With PBEsol, we obtain for the (100) surface of Cs2PtH4 (space group P42/mnm) (9.1 Å film) a conduction band minimum below the vacuum level of 1.36 eV.
With HSE06, we obtain for a (110)-oriented surface of Mg2SeTe (space group No. 122) (film 8.8 angstroms in thickness) a conduction band minimum below the vacuum level of 3.09 eV.